Calculated properties

Q: What does r²SCAN give for Y3Cu9Al2 [Immm]?
A: The K_0 is 106 GPa.